A (11-20)-oriented surface of MgCuAs (magnesium copper arsenide) (P3m1, No. 156) (d_slab = 8.2 Å) was studied in HSE12s, where its computed band gap equals 0.52 eV.

An As-for-P substitution in rock-salt indium monophosphide (Fm-3m, No. 225) (site fraction 1/27) was studied in HSEsol (remark: doubtful), where its average DOS within approximately ±0.4 eV of the Fermi level equals 0.337 states/eV per atom.

CrMoPt6 (P-6m2) was studied in optB88-vdW (remark: doubtful: it includes the strain energy of another functional's geometry), where its E_f equals -0.21 eV atom⁻¹.

Within r2SCAN+rVV10, a neutral Te monovacancy (site 2 of 2) in NbMo3Se6Te2 (P3m1, No. 156) (36-site supercell) is found to have an average DOS within approximately ±0.4 eV of the Fermi level of 0.261 states/eV per atom.

Cd substituting for Zn in ZnTe (F-43m) (6.25% Cd) was studied in HSE06, where its computed largest eigenvalue gap in the neighborhood of the Fermi level equals 2.094 eV and its computed E_gap (HOMO-LUMO) equals 2.094 eV. In the lab, undoped ZnTe (cubic, F-43m) shows a band gap of 2.26 eV (300 K).

Within HSE12s, a (001)-oriented surface of Co-Cu compound CoCu8 (I4/mmm, No. 139) (d_slab = 7.1 Å) is found to have an average DOS within approximately ±0.2 eV of the Fermi level of 0.274 states/eV per atom, a spin polarization near the Fermi level of 3.04 % and a largest single-site spin moment (m_max) of 2.014 Bohr magnetons.

A neutral Mg vacancy in MgCu5 (P6/mmm) (36-atom cell, Cu-rich) was studied in LDA (remark: doubtful: it includes the strain energy of another functional's geometry), where its E_form equals 3.25 eV.

A neutral S-on-Sb antisite (site 3 of 4) in a sheet of ordered Sb2S0.5Te2.5 (20-site supercell) was studied in rev-vdW-DF2 (remark: doubtful), where its WF equals 5.11 eV.

the Ni-Cu compound NiCu4 (I4/m, No. 87) was studied in GGA-PBEsol, where its E_f equals 0.01 eV atom⁻¹.

The (11-20) surface of ZrTiNb2N4 (P3m1) (6.0 Å film) was studied in HSE06, where its WF equals 3.68 eV.

Within r²SCAN, the Sc-Ti-Ir compound ScTiIr (P-62m, No. 189) is found to have a computed band gap of 0.00 eV.

Within GGA-PBEsol, a Fe-for-Sn substitution in strontium tin oxide (Imma, No. 74) (site fraction 1/6) is found to have a computed E_gap (HOMO-LUMO) of 0.000 eV.

Sb4O2S2TeSe (Cm) was studied in SevenNet-0+D3(BJ) (machine-learned potential), where its highest zone-center phonon frequency of the computed cell equals 552.3 cm-1 and its mixing enthalpy with respect to C2/m Sb2OSSe and C2/m Sb2OSTe equals 1.820 meV per atom.

Within r²SCAN, a (100)-oriented surface of KLiZnTe2 (potassium lithium zinc telluride) (I-4m2, No. 119) (d_slab = 4.3 Å) is found to have an IP of 4.76 eV.

Within TASK, zirconium(IV) selenide (P6_3mc, No. 186) is found to have a direction-averaged hole mass mh (harmonic mean) of 0.331 m0.

A (110) film of TiRh8 (about 11 Å thick ({100} on the underlying cubic axes)) was studied in HISS, where its computed band gap equals 0.00 eV.